Calculated properties

grain boundary diffusion of Mg along the Σ5 (310)[001] symmetric tilt grain boundary in fcc Cu | r2SCAN meta-GGA (remark: this method missed its lab check; may depend on the cell's width) | energy barrier for Mg interstitial or interstitialcy migration along [001]: 1.43 eV